Calculated properties

According to MS-B86bl, an As dopant on a S site (As_S) (next to 2 Mo and 1 V) in orthorhombic ZrMo2VS8 (space group Pmm2) (1/16 substitution) (remark: doubtful: it includes the strain energy of another functional's geometry) has a substitutional energy of 1.62 eV. At the DFT-PBEsol level, a (100) slab of tetragonal CoPtPdNi (space group I-4m2) (5.6 Å thick film) shows a surface energy σ of 2.35 J/m². At the DFT-PBEsol level, monoclinic BaCuSn (space group C2/m) shows an enthalpy of formation of -0.42 eV per atom. At the DFT-PBEsol level, a (010) slab of triclinic LaPd8In2 (space group P-1) (6.2 Å thick film) shows a surface energy σ of 1.47 J/m².